{"compound": "La2ZnPtO6", "space_group": "P21/c, #14", "system": "missing platinum atom, at the chemical potential limit most favorable to the defect", "method": "r²SCAN with HSE06 band edges", "remark": "further charges may be stable", "ΔH_f (E_F = E_VBM + E_g/2) [eV]": 2.06}
{"compound": "W2MoSe2S4", "space_group": "P-6m2", "system": "interstitial H", "method": "hybrid DFT (HSE06)", "transition level ε(+1/0) measured from the VBM [eV]": 1.41, "transition level ε(+1/0) measured down from the CBM [eV]": 0.07}
{"compound": "4H-silicon carbide", "system": "scandium–phosphorus defect pair (Sc_Si–P_C)", "method": "DFT (r2SCAN)", "E(d = 3.15 Å) − E(nearest pair) for q = 0 (lowest found) [eV]": -0.27, "E(d = 3.61 Å) − E(nearest pair) for q = 0 (lowest found) [eV]": 0.13, "E(d = 4.4 Å) − E(nearest pair) for q = 0 (lowest found) [eV]": 0.31}
{"compound": "hexagonal lithium phosphide", "space_group": "P63/mmc, #194", "system": "sulfur atom occupying a phosphorus lattice site", "method": "r²SCAN with HSE06 band edges", "transition level ε(+1/0) measured from the VBM [eV]": 1.27, "transition level ε(+1/0) measured down from the CBM [eV]": 0.04}
{"compound": "Ag2HgGeS4", "space_group": "I-42m, #121", "system": "mercury on the germanium site", "method": "hybrid DFT (HSE06)", "transition level ε(−1/−2) measured from the VBM [eV]": 0.68, "transition level ε(−1/−2) measured down from the CBM [eV]": 0.54}
{"compound": "AgAl(S1−xSex)2 (x = 0.25)", "space_group": "I-42d, #122", "system": "random alloy", "method": "DFT (r2SCAN)", "mixing energy [meV per atom]": 4.1, "mixing enthalpy interaction parameter [eV per shared site]": 0.044, "mass density [g cm⁻³]": 4.19, "(V − V_Vegard)/V_Vegard [%]": -0.2}
{"compound": "monoclinic HfO2", "space_group": "P21/c", "system": "Zr on Hf's site next to a vacancy of O", "method": "hybrid DFT (HSE06)", "binding energy E_b for (Zr_Hf–v_O)•• formed from Zr_Hf× + v_O•• (positive means attraction) [eV]": 0.03, "binding energy E_b for (Zr_Hf–v_O)• formed from Zr_Hf× + v_O• (positive means attraction) [eV]": 0.07, "binding energy E_b for (Zr_Hf–v_O)× formed from Zr_Hf× + v_O× (positive means attraction) [eV]": 0.07, "binding energy E_b for (Zr_Hf–v_O)′ formed from Zr_Hf× + v_O′ (positive means attraction) [eV]": 0.24, "binding energy E_b for (Zr_Hf–v_O)′′ formed from Zr_Hf′ + v_O′ (positive means attraction) [eV]": 0.24}
{"compound": "Ba3P2Se8", "space_group": "P21/c, #14", "system": "bromine atom occupying a selenium lattice site, 4e position (0.12, 0.55, 0.15), grown under conditions most conducive to this defect", "method": "r²SCAN+rVV10 with HSE06 band edges", "formation energy in the +1 charge state with the Fermi level at the valence band maximum [eV]": 0.45, "formation energy in the 0 charge state with the Fermi level at the valence band maximum [eV]": 1.53, "formation energy in the -1 charge state with the Fermi level at the valence band maximum [eV]": 2.73}